DFT results

ReMnSi in P-62m by r²SCAN with spin-orbit coupling, self-consistent => self-consistent anisotropy constant K in r2SCAN 8.44 MJ/m³, self-consistent anisotropy energy per magnetic atom in r2SCAN 2.150 meV
L10 CoPt in P4/mmm by r²SCAN with spin-orbit coupling, self-consistent => self-consistent anisotropy constant K in r2SCAN 3.99 MJ/m³, self-consistent anisotropy energy per magnetic atom in r2SCAN 0.665 meV
Mn4Bi3Sb in P-6m2 by r²SCAN with spin-orbit coupling, self-consistent => self-consistent anisotropy constant K in r2SCAN 2.38 MJ/m³, self-consistent anisotropy energy per magnetic atom in r2SCAN 0.705 meV
KLiOs2O6 in P63/mmc by r²SCAN with spin-orbit coupling, self-consistent => self-consistent anisotropy constant K in r2SCAN -11.07 MJ/m³, self-consistent anisotropy energy per magnetic atom in r2SCAN -4.521 meV
CeCrOsO6 in P-31c by r²SCAN with spin-orbit coupling, self-consistent => self-consistent anisotropy constant K in r2SCAN 4.66 MJ/m³, self-consistent anisotropy energy per magnetic atom in r2SCAN 1.612 meV
tetragonal bismuth iron oxide by r²SCAN with spin-orbit coupling, self-consistent => self-consistent anisotropy constant K in r2SCAN -1.71 MJ/m³, self-consistent anisotropy energy per magnetic atom in r2SCAN -0.709 meV
Ba2FeOsO6 in Fm-3m by r²SCAN with spin-orbit coupling, self-consistent => self-consistent anisotropy constant K in r2SCAN 7.45 MJ/m³, self-consistent anisotropy energy per magnetic atom in r2SCAN 3.027 meV
PbMnI4 in R-3m by r²SCAN with spin-orbit coupling, self-consistent => self-consistent anisotropy constant K in r2SCAN 0.04 MJ/m³, self-consistent anisotropy energy per magnetic atom in r2SCAN 0.053 meV
Mn4PbSb3 in P-6m2 by r²SCAN with spin-orbit coupling, self-consistent => self-consistent anisotropy constant K in r2SCAN 2.13 MJ/m³, self-consistent anisotropy energy per magnetic atom in r2SCAN 0.587 meV
Ta2MnCo3Ir2 in Fmmm by r²SCAN with spin-orbit coupling, self-consistent => self-consistent anisotropy constant K in r2SCAN 2.65 MJ/m³, self-consistent anisotropy energy per magnetic atom in r2SCAN 0.445 meV